hexagonal Ag$_{6}$AlZn in No. 187, compare: mixture by PBEsol against the same mixture relaxed again -> PBEsol energy relative to the mixture of competing phases 22 meV per atom